First-principles data

a-Si3N4 with 4.3 NH2/nm² and 4.3 NH/nm², reaction butanal → C4H8O* (in which the surface's Si-N bond parts), 1.16 nm² surface unit cell, gas-phase pressure of 10 Pa
functional: transition-state theory on HSE06-D3(BJ)//r2SCAN+rVV10
remark: r2SCAN+rVV10 missed its lab check on sticking probabilities; its edge-sharing tetrahedra may be unusually reactive; one patch of a glass that a learned potential made; the slab has a lower form
Arrhenius activation energy referenced to the adsorbed state at 250 °C: 0.80 eV
log10 k_fwd (k_fwd in s⁻¹, adsorbed reactant) at 250 °C: 3.4
log10 kr (reverse reaction, kr in s⁻¹) at 250 °C: -3.1
log₁₀ of the forward reaction rate per surface site (s⁻¹) at 250 °C, back reaction ignored: -3.1

methyl-terminated amorphous SiO2 with residual OH (2.8 Si-CH3 and 1.4 OH per nm²), a model of SiOCH, reaction O-H* + TaCl5 → O-TaCl4* + HCl, 1.45 nm² surface unit cell, gas-phase pressure of 10 Pa
functional: transition-state theory on HSE06-D3(BJ)//r2SCAN+rVV10
remark: r2SCAN+rVV10 missed its lab check on sticking probabilities; one patch of a glass that a learned potential made; the slab may have a lower form
Arrhenius activation energy referenced to the adsorbed state at 250 °C: 0.51 eV
log10 k_fwd (k_fwd in s⁻¹, adsorbed reactant) at 250 °C: 7.8
log10 kr (reverse reaction, kr in s⁻¹) at 250 °C: 9.3
log10 of the reactive uptake coefficient at 250 °C: -0.6